First-principles data

crystal  space group  system  functional  remark  result
WMo3P6As2  Cm  Ge substituting for P (site 2 of 6), 1 in 18  DFT-PBEsol  -  D(E) averaged from about 0.4 eV below to about 0.4 eV above EF 0.226 states/eV per atom
tetragonal CuAl2Se4  No. 111  neutral vacant aluminum site (Va_Al), supercell of 28 atoms  AM05  doubtful: the average over energy may be far from the value at the Fermi level itself, and can even change the other way  D(E) averaged from about 0.4 eV below to about 0.4 eV above EF 0.436 states/eV per atom
Y3Cu8Ga  Cm  Pd substituting for Cu (site 2 of 4), 1 in 24  hybrid DFT (HSE06)  doubtful: it includes the strain energy of another functional's geometry  ΔE_sub -1.43 eV
tetragonal MnFe2PdNi2  No. 123  -  DFT-PBEsol  -  V/N 11.9 A^3/atom
SrCu2Al3  Cmcm  Ga substituting for Al (7-fold site), 1 in 12  HSEsol  -  D(E) averaged from about 0.4 eV below to about 0.4 eV above EF 0.180 states/eV per atom
monoclinic Ca2Ir2Al3  No. 12  -  PET-MAD-S 1.6 (machine-learned potential)  -  lowest optical phonon frequency at Γ (imaginary shown as negative) 82.93 cm⁻¹
monoclinic In7P6Sb  No. 8  substitutional cadmium on the indium site (Cd_In) (site 5 of 7), substituted fraction x = 1/21  SevenNet-0 (machine-learned potential)  -  ΔE_sub 0.01 eV
rhombohedral LiFeHfTiO6  No. 146  -  MACE-MPA-0 (machine-learned potential)  -  θD^el 461.2 K
Ir4Rh4Zn4Al3In  P-42m  -  DFT-PBEsol  -  isotropic aggregate VS 2.909 km s⁻¹; θD^el 404.3 K
monoclinic RhPO5  No. 15  neutral phosphorus self-interstitial (P_i), supercell of 28 atoms  DFT (r2SCAN)  doubtful  D(E) averaged from about 0.4 eV below to about 0.4 eV above EF 0.143 states/eV per atom
monoclinic Cr3CoTe8  No. 12  -  MACE-MPA-0 (machine-learned potential)  doubtful: it includes the strain energy of another functional's geometry  formation enthalpy -0.19 eV per atom
rhombohedral GaTe  No. 166  2D sheet, 1L  HISS  doubtful: this k-mesh is coarse for a metal  CBM depth below vacuum 3.57 eV
AlBiSe  -  sheet  r2SCAN+D3(BJ)  -  valence band maximum below the vacuum level 4.55 eV
tetragonal MoRu4Al3  No. 139  neutral vacant molybdenum site (Va_Mo), supercell of 32 atoms  hybrid DFT (HSE06)  doubtful  D(E) averaged from about 0.4 eV below to about 0.4 eV above EF 0.436 states/eV per atom
monoclinic NbW3Se5Te3  No. 8  neutral vacant selenium site (Va_Se) (site 1 of 5), 24-atom simulation cell, with respect to the elemental phases  rev-vdW-DF2  doubtful: it includes the strain energy of another functional's geometry  E_form 3.25 eV
NaCNS  Pnma  Cl substituting for S, 1 in 8  mBEEF  -  net magnetic moment of the simulation cell (spin only) 1.008 μ_B; maximum site-projected spin moment 0.352 μ_B
RhGa4Al  I4/mcm  -  hybrid DFT (HSE06)  -  formation enthalpy -0.45 eV per atom
orthorhombic ordered MgS0.2Se0.8  No. 71  -  vdW-DF  doubtful  effective mass of electrons 0.30 mₑ
SnAu2F8  -  substitutional mercury on the gold site (Hg_Au) in a sheet, substituted fraction x = 1/6  r2SCAN+rVV10  -  valence band maximum below the vacuum level 8.65 eV
tetragonal AuZn2Ga  No. 123  (110) facet, 4.9 Å thick film  r2SCAN+SOC  -  E_surf 0.50 J/m^2
monoclinic Al3As2Sb  No. 6  neutral antimony-on-arsenic antisite (Sb_As) (site 3 of 4), 48-atom simulation cell, with respect to the elemental phases  PBEsol+D3(BJ)  doubtful: it includes the strain energy of another functional's geometry  E_form 0.52 eV
tetragonal Hg3STe2  No. 119  substitutional arsenic on the sulfur site (As_S), substituted fraction x = 1/5  AM05  doubtful  net magnetic moment of the simulation cell (spin only) 0.498 μ_B; maximum site-projected spin moment 0.069 μ_B
rhombohedral CsBr3  No. 166  -  hybrid DFT (HSE06)  -  lattice constant a 6.655 angstrom; c-axis lattice parameter 12.57 angstrom; density ρ 3.851 g/cm³; mean nearest-neighbour (NN) spacing 2.841 angstrom; separation of the closest pair of atoms 2.539 angstrom
Ag2ZnCl4  I-4  neutral Ag-on-Zn antisite, 35-atom cell  SOGGA11  -  computed largest spacing between adjacent energy levels near the Fermi level 2.902 eV; computed highest occupied to lowest unoccupied eigenvalue gap 0.042 eV